Calculated properties

When Cr3Si-type RhNb3 is calculated with r2SCAN meta-GGA, the 1D u_rms(Nb) at 0 K is 0.035 Å and the 1D u_rms(Rh) at 0 K is 0.035 Å. We ran r2SCAN+U on CoAl4B2O10 (space group P21/c) and found that its 1D u_rms(Co) at 298 K is 0.061 Å, its 1D u_rms(Al) at 298 K is 0.055 Å, its 1D u_rms(B) at 298 K is 0.057 Å and its 1D u_rms(O) at 298 K is 0.059 Å. We ran r2SCAN+SOC on mobile holes (h⁺) in tetragonal AgYOTe (space group P4/nmm) and found that its thermoelectric power at 300 K and a carrier density of 1e+18 cm⁻³ is 438 μV K⁻¹, its thermoelectric power at 300 K and a carrier density of 1e+19 cm⁻³ is 254 μV K⁻¹, its thermoelectric power at 300 K and a carrier density of 1e+20 cm⁻³ is 154 μV K⁻¹ and its thermoelectric power at 300 K and a carrier density of 1e+21 cm⁻³ is 72 μV K⁻¹. We ran r2SCAN meta-GGA on trigonal La6Ge2RuS14 (space group P3) (remark: without LO-TO splitting) and found that its highest optical phonon frequency at Γ is 425 1/cm. We ran r2SCAN+rVV10 and r2SCAN on SiTe (space group Cmc21) (remark: signs depend on the cell's orientation) and found that its piezoelectric strain tensor component d15 is -21.8 pC/N, its piezoelectric strain tensor component d24 is 13.3 pC/N, its piezoelectric strain tensor component d31 is 2.0 pC/N, its piezoelectric strain tensor component d32 is -7.6 pC/N and its piezoelectric strain tensor component d33 is -3.5 pC/N. We ran r2SCAN+SOC on electrons in Sr2GeSe4 (space group Ama2) and found that its thermoelectric power at 300 K and a carrier density of 1e+18 cm⁻³ is -395 μV K⁻¹, its thermoelectric power at 300 K and a carrier density of 1e+19 cm⁻³ is -205 μV K⁻¹ and its thermoelectric power at 300 K and a carrier density of 1e+20 cm⁻³ is -65 μV K⁻¹. When mobile holes (h⁺) in trigonal TaAgTeO6 (space group P-31c) is calculated with HSE06+SOC, the thermoelectric power at 600 K and a carrier density of 1e+18 cm⁻³ is 770 μV K⁻¹, the thermoelectric power at 600 K and a carrier density of 1e+19 cm⁻³ is 572 μV K⁻¹, the thermoelectric power at 600 K and a carrier density of 1e+20 cm⁻³ is 374 μV K⁻¹ and the thermoelectric power at 600 K and a carrier density of 1e+21 cm⁻³ is 185 μV K⁻¹. We ran r2SCAN meta-GGA on Heusler Co2MnGa (space group Fm-3m) and found that its 1D u_rms(Co) at 0 K is 0.038 Å, its 1D u_rms(Mn) at 0 K is 0.038 Å and its 1D u_rms(Ga) at 0 K is 0.037 Å. We ran r2SCAN+U on rhombohedral MnAg6F12 (space group R-3) and found that its phonon band centre is 201 1/cm, its Debye temperature from the mean lattice vibrational frequency is 385 K, its largest gap in the phonon spectrum is 68 1/cm, its ZPVE is 37.3 meV per atom and its specific heat cv at 298 K is 0.459 J g⁻¹ K⁻¹. We ran r2SCAN meta-GGA on EuCuSb (space group P63/mmc) and found that its vibrational Helmholtz energy A_vib at 50 K is 19 meV per atom, its vibrational Helmholtz energy A_vib at 100 K is 12 meV per atom, its vibrational Helmholtz energy A_vib at 200 K is -16 meV per atom, its vibrational Helmholtz energy A_vib at 298 K is -55 meV per atom, its vibrational Helmholtz energy A_vib at 600 K is -222 meV per atom and its vibrational Helmholtz energy A_vib at 1000 K is -502 meV per atom. We ran r2SCAN+rVV10 and r2SCAN on orthorhombic Al2S3 (space group Cmc2_1) and found that its C44 is 8.2 GPa, its C55 is 42.6 GPa and its C66 is 14.3 GPa. When mobile holes (h⁺) in rhombohedral LaKO2 (space group R-3m) is calculated with r2SCAN+SOC, the thermoelectric power at 600 K and a carrier density of 1e+18 cm⁻³ is 822 μV K⁻¹, the thermoelectric power at 600 K and a carrier density of 1e+19 cm⁻³ is 624 μV K⁻¹, the thermoelectric power at 600 K and a carrier density of 1e+20 cm⁻³ is 426 μV K⁻¹ and the thermoelectric power at 600 K and a carrier density of 1e+21 cm⁻³ is 235 μV K⁻¹. When mobile holes (h⁺) in orthorhombic Sc2S3 (space group Fddd) is calculated with r2SCAN+SOC, the thermoelectric power at 300 K and a carrier density of 1e+18 cm⁻³ is 510 μV K⁻¹, the thermoelectric power at 300 K and a carrier density of 1e+19 cm⁻³ is 315 μV K⁻¹, the thermoelectric power at 300 K and a carrier density of 1e+20 cm⁻³ is 146 μV K⁻¹ and the thermoelectric power at 300 K and a carrier density of 1e+21 cm⁻³ is 46 μV K⁻¹. We ran HSE06+SOC on free carriers (electrons) in monoclinic PtGeSe3 (space group C2/m) and found that its maximum S²σ/τ at 300 K for abs(S) ≥ 100 μV/K is 2.6 ×10¹⁰ W/(m K² s) and its maximum S²σ/τ at 600 K for abs(S) ≥ 100 μV/K is 7.3 ×10¹⁰ W/(m K² s). We ran r2SCAN+rVV10 and HSE06 on monoclinic C6H4CuN6O4 (space group C2/m) (remark: has imaginary modes) and found that its high-frequency dielectric constant ε∞ is 2.83, its refractive index n is 1.68, its Δn is 0.155, its sub-gap reflectivity R is 0.065, its electronic polarizability αe is 22.2 Å³ per formula unit and its highest polar longitudinal optical phonon frequency is 3276 1/cm. When Sn3O4 (space group Pbam) (at 600 K) is calculated with r2SCAN meta-GGA, the lattice thermal conductivity κL is 3.0 W/(m K), the isotope-pure lattice thermal conductivity (LTC) is 3.0 W/(m K), the lattice thermal conductivity at a grain size of 100 nm is 2.5 W/(m K), the phonon thermal diffusivity Dph is 1.3 mm²/s, the volumetric heat capacity at constant volume is 2.38 MJ/(m³ K) and the heat-capacity-weighted phonon–phonon linewidth in per cent of frequency is 5.2.